First-principles data

Within MACE-MPA-0 (machine-learned potential), a vanadium substitutional on Ti in TiNbCo₆ (space group Fm-3m) (1 in 4) is found to have a substitution energy of 0.36 eV.

Within DFT-PBEsol, As_N (site 2 of 2) in anti-bixbyite trizinc dinitride (1 in 16) is found to have a substitution energy of 1.04 eV.

Within DFT-r2SCAN, B_C in RbCrC₂O₆ (space group R-3) (1 in 8) is found to have a substitution energy of -1.57 eV.

Within DFT-r2SCAN, Ga_Zn in Fr₂ZnSe₂ (space group Ibam) (1 in 6) is found to have a substitution energy of 1.25 eV.

Cu substituting for Si in Fe5Si3 (space group P63/mcm) (1 in 12) was studied in MS-PBEl (remark: doubtful: it includes the strain energy of another functional's geometry), where its substitution energy equals 1.74 eV.

Ge_Ru in RuAl₆ (space group Cmcm) (1 in 4) was studied in AM05 (remark: doubtful: it includes the strain energy of another functional's geometry), where its substitution energy equals 3.85 eV.

Within DFT-PBEsol, Ni_Pd in LuPdAs (space group P31m) (1 in 9) is found to have a substitution energy of 0.61 eV.

Within PET-OMat-S (machine-learned potential), Pb_Ti (next to 3 C and 1 N) in Ti₈C₃N₂ (space group C2/m) (1 in 16) is found to have a substitution energy of 5.18 eV.

Sb substituting for Pt in 1T-PtSe2 (space group P-3m1) (1 in 9) was studied in optB88-vdW (remark: doubtful: it includes the strain energy of another functional's geometry), where its substitution energy equals 0.52 eV.

Pb_Ga in TiRhPdGa (space group I-4m2) (1 in 8) was studied in r2SCAN+SOC, where its substitution energy equals 1.88 eV.

Mn_Co (next to 4 Co and 8 Ni) in WCo₃Ni₄ (space group I4/mmm) (1 in 12) was studied in MACE-MPA-0 (machine-learned potential), where its substitution energy equals -0.32 eV.

S_N in Zr₂InN MAX phase (1 in 8) was studied in r2SCAN+D3(BJ), where its substitution energy equals 1.34 eV.

Within DFT-r2SCAN, Ga substituting for Sb in Pd2InSb (space group P-6m2) (1 in 8) (remark: doubtful) is found to have a substitution energy of 0.01 eV.

Cd_Ru in B2 ruthenium monoaluminide (1 in 16) was studied in DFT-r2SCAN, where its substitution energy equals 0.97 eV.

Within DFT-PBEsol, In_Ga in La₆AuGa (space group C2/m) (1 in 4) is found to have a substitution energy of 0.18 eV.

Within PET-OMAD-S (machine-learned potential), As_Se (3-fold site) in KCuZrSe₃ (space group Cmcm) (1 in 18) is found to have a substitution energy of 1.60 eV.